V_O defect in the interface region of a-HfO2 on a-In3GaZn2O8, a-In3GaZn2O8 side, 6.4 Å from interface 1, local coordination 1 Ga + 2 In + 1 Zn; HSE06 hybrid DFT (remark: one site in one model; one charge is only metastable; not converged with the cell's size; a lower structure may be missing; this method missed its lab check; includes rebonding); vertical level above valence band of amorphous In3GaZn2O8 (charge +1 to +2) 1.08 eV; relaxation energy after the vertical transition (charge +1 to +2) 2.67 eV; mass-weighted displacement ΔQ between the charge states (+2/+1) 9.2 amu^½ Å
an O vacancy near the interface of amorphous Al2O3 on amorphous In3GaZn2O8, 1.4 Å into the amorphous In3GaZn2O8 from interface 2, at a site bonded to 1 Ga + 2 In + 1 Zn; HSE06 hybrid DFT (remark: one site in one model; a metastable level; the glass itself may hold the carrier; not converged with the cell's size; this method missed its lab check; includes rebonding); vertical level above valence band of amorphous In3GaZn2O8 (charge +1 to 0) 2.75 eV; relaxation energy after the vertical transition (charge +1 to 0) 0.93 eV; vertical level above valence band of amorphous In3GaZn2O8 (charge 0 to +1) 0.53 eV; relaxation energy after the vertical transition (charge 0 to +1) 1.29 eV; mass-weighted displacement ΔQ between the charge states (+1/0) 12.1 amu^½ Å